First-principles data

the aqueous cleavage of the Si-N bond of Si(NHSiH3)2(OH)-NHSiH3 (a cluster model of silicon nitride) by H2SO4, 3 further explicit waters, etchant at 1 mol/L, its parts already together, associative path / ωB97M-V/SMD//B3LYP-D4 (remark: this method missed its lab check; ωB97M-V's Si-N barriers are far below those from measured etch rates) / Gibbs energy barrier at 25 °C (largest rise from the reactants or any minimum reached first): 19.1 kJ/mol / log10 of the Eyring rate per bond in s⁻¹ (25 °C, 1 mol/L of preassociated etchant): 9.5
α-cristobalite SiO2(101) with 4.9 single silanols per nm², etch step (*O)SiF3 + PF3(g) → *OPF2 + SiF4(g) (PF3 breaking the last Si-O back bond; once the site has reacted with 2 HF), 1.63 nm² cell / HSE06-D3(BJ)//r2SCAN+rVV10 (remark: not checked against measurements) / reaction energy (from the separated reactants to the separated products): 0.08 eV
Br on Se's site in free-standing monolayer 2H-MoSe2 / rev-vdW-DF2 (remark: such values missed their lab check) / transition level above valence band (+1/0): 0.99 eV / transition level below conduction band (+1/0): 0.50 eV / transition level relative to the vacuum level (+1/0): -4.54 eV / transition level above valence band (0/-1): 1.70 eV / transition level below conduction band (0/-1): -0.20 eV / transition level relative to the vacuum level (0/-1): -3.84 eV
neutral loss of O2CH on electron ionization of gaseous Ir(O2CH)2 (products: Ir(O2CH)⁺ + O2CH + 2 e⁻) / CCSD(T)//ωB97X-D3(BJ) (remark: not checked against measurements) / thermochemical threshold energy at 0 K: 13.29 eV
the aqueous cleavage of the Ge-O bond of GeCl3-OGeH3 (a cluster model of GeO2) by H2O2 (keeping its O-O bond), 3 further explicit waters, etchant at 1 mol/L, associative path / PBE0-D3(BJ)/SMD//B3LYP-D4 (remark: this method missed its lab check; the change with temperature is unreliable) / log10 of the Eyring rate per bond in s⁻¹ (80 °C, 1 mol/L of etchant): 2.3
bilayer of α-In2Se3 (fourfold side up) on α-In2Se3 (fourfold side down) midway between AbBcA BaCcB and AbBcA CbAaC stacking, P = 4 GPa along the layer normal, ABC notation starting at the bottom, uppercase for anion sites / HSE06-D3(BJ) on r2SCAN+rVV10 geometries (remark: not checked against measurements; a layer's own planes slip at some shifts, so it may keep its form only by symmetry; sensitive to the layer spacing, which this method didn't relax) / energy (enthalpy) relative to AbBcA BaCcB stacking: 79.19 meV per unit cell
one Sr atom on a free-standing trigonal-prismatic (1H) MoS2 monolayer missing one S atom from its upper face, adsorbed from above, 80-atom sheet supercell / r2SCAN+rVV10 / highest filled level relative to the vacuum (on the atom's side): -4.70 eV / lowest empty level relative to the vacuum (on the atom's side): -3.87 eV
TaN(100) (cubic, clean, distorted), Si atom (in C3H9Si; bonded to 3 C, and to Ta of the surface) of reacted SiMe3(NHSiMe3) (split into C3H10NSi (on Ta) and C3H9Si (on Ta)), coverage = 0.65/nm2 / PBEsol ΔSCF on r2SCAN+rVV10 geometries (remark: not checked against measurements; the thin slab distorts; the surface is metastable, as it has a lower form; the slab is probably too thin, so it may be 0.4 eV off; other products may be lower) / core-level Si 2p3/2 binding-energy shift (relative to Si bonded to N and 3 C in gaseous SiMe3(NHSiMe3), after adding the adsorbate-free surface's work function): -2.73 eV
a-InGaZnO (In:Ga:Zn = 1:3:6), O atom (bonded to 2 Ga and 1 Zn; 3.79 Å from the defect) at an O vacancy (charge 0; the missing O was bonded to 1 In, 1 Ga and 1 Zn; nearest metals Ga at 1.7 Å, In at 1.8 Å, Zn at 2.5 Å, Zn at 3.3 Å and Zn at 3.5 Å) / r2SCAN (remark: such values missed their lab check; a learned potential made the glass) / quadrupole coupling C_Q of ¹⁷O: 5.23 MHz / field-gradient asymmetry η: 0.53
isolated slab with 8 metal-atom layers built from bulk ferroelectric Pca21 HfO2 in the (011) orientation, bulk P ∥ c, 1×2 cell, 1 × [OH⁻(ads) on the +P face, H⁺(ads) on the −P face] per 74 Å² cell / r2SCAN+rVV10 (remark: not checked against measurements; includes the effect of the field from its faces' net charge) / excess stress per face along the cell's 5.22 Å edge (positive if tensile): -0.81 N/m / excess stress per face perpendicular to the cell's 5.22 Å edge (positive if tensile): 3.42 N/m / magnitude of the shear excess stress per face along the cell's 5.22 Å edge: 0.13 N/m
isolated neutral Co–Rb atom pair, head-on impact, CM-frame energies, lowest electronic state obtained / scalar-relativistic CCSD(T) (remark: not checked against measurements) / distance of closest approach (at 1 eV): 2.046 Å / distance of closest approach (at 3 eV): 1.808 Å / distance of closest approach (at 10 eV): 1.515 Å / distance of closest approach (at 30 eV): 1.269 Å / distance of closest approach (at 100 eV): 1.011 Å / distance of closest approach (at 300 eV): 0.800 Å
a-InGaZnO (In:Ga:Zn = 5:1:3), O atom (bonded to 3 In; 3.02 Å from the defect) at interstitial H (charge -1; as H on metal; nearest metals Zn at 1.7 Å, In at 1.7 Å, Zn at 2.5 Å, In at 3.1 Å and In at 3.3 Å) / HSE06 on r2SCAN geometries (remark: such values missed their lab check; a learned potential made the glass; usually not the lowest form at this charge) / quadrupole coupling C_Q of ¹⁷O: 4.51 MHz